First-principles data

- wurtzite AlN (space group P63mc), Li on Al's site next to a vacancy of N, charge 0, spin 1/2, about Cs symmetry, nucleus: Al with 3 N at 1.84 to 1.85 Å, with the most spin, mean of 2 alike: DD-PBE0 on HSE06 geometries (remark: the isotropic part lacks core polarization) isotropic hyperfine parameter a for ²⁷Al 87.9 MHz, ²⁷Al anisotropic hyperfine constant b (A∥ = a + 2b) 15.5 MHz
- α-Al2O3 (space group R-3c), Cl on O's site next to F on O's site, charge -1, spin 1/2, about C1 symmetry, nucleus: Al with 1 F at 1.80 Å, 2 O at 1.87 to 1.94 Å and 1 Cl at 2.43 Å, part of the defect and with the most spin: HSE06 (remark: this charge is never the stable one; the isotropic part lacks core polarization) isotropic hyperfine parameter a for ²⁷Al 4.98 MHz, ²⁷Al anisotropic hyperfine constant b (A∥ = a + 2b) 45.2 MHz